Calculated properties

Compound  Symmetry  System  Theory  Remark  Result
WVS2Se2  P3m1  -  PBE+D3(BJ)  -  density of states within about 0.4 eV of the Fermi level 0.290 states/eV per atom; spin polarisation near the Fermi level -21.61 %; largest spin moment on one atom 0.757 μB
Ag2Cu2Al  I4mm  -  DFT (LDA)  -  density of states within about 0.4 eV of the Fermi level 0.264 states/eV per atom
In<sub>2</sub>ZrN<sub>3</sub>  Immm  -  PW91  -  density of states within about 0.4 eV of the Fermi level 0.355 states/eV per atom
ordered Sn<sub>0.5</sub>Ge<sub>0.5</sub>  P6<sub>3</sub>mc  -  vdW-DF-cx  -  density of states within about 0.4 eV of the Fermi level 0.057 states/eV per atom
Pd<sub>6</sub>SiGe<sub>2</sub>  P3  -  AM05  -  density of states within about 0.4 eV of the Fermi level 0.218 states/eV per atom; energy of mixing from Pd2Si and Pd2Ge in the P31m structure 7.372 meV/atom
L12 PtAu3  Pm-3m  -  DFT-PBEsol  -  density of states within about 0.4 eV of the Fermi level 0.444 states/eV per atom; energy of mixing from Pt and Au in the Fm-3m structure 37.18 meV/atom
Co<sub>2</sub>Mo  Fd-3m  -  DFT-PBE  -  density of states within about 0.4 eV of the Fermi level 1.569 states/eV per atom; spin polarisation near the Fermi level -20.17 %; largest spin moment on one atom 0.846 μB
cubic Laves phase Fe<sub>2</sub>Hf  -  -  DFT-r2SCAN  -  density of states within about 0.4 eV of the Fermi level 0.465 states/eV per atom; spin polarisation near the Fermi level 0.60 %; largest spin moment on one atom 2.392 μB
Zr<sub>2</sub>Hf<sub>5</sub>N<sub>7</sub>  C2/m  oxygen-on-nitrogen substitution (ON) (site 3 of 4), 7.14% O  DFT-PBE  -  density of states within about 0.4 eV of the Fermi level 0.320 states/eV per atom
ZrHfS<sub>3</sub>O  Amm2  nitrogen-on-oxygen substitution (NO), 1 in 4  DFT-PBE  doubtful  density of states within about 0.4 eV of the Fermi level 0.173 states/eV per atom
Hf4S4Te3Se  Cm  -  PBE+D3(BJ)  -  density of states within about 0.4 eV of the Fermi level 0.139 states/eV per atom; energy of mixing from HfSSe and HfSTe in the P21/m structure 4.381 meV/atom
PbSnSi<sub>2</sub>Ge<sub>4</sub>  Fmm2  -  DFT-PBE  -  density of states within about 0.4 eV of the Fermi level 0.073 states/eV per atom